Q: What does PBEsol on r²SCAN geometries give for vacancy-mediated cadmium diffusion in TiSi in Pnma (replacing silicon, paired with a silicon vacancy, with b < c < a) (remark: the same calculation in r2SCAN missed its lab check; an upper bound)?
A: The activation energy of diffusion at a fixed vacancy concentration is 2.95 eV.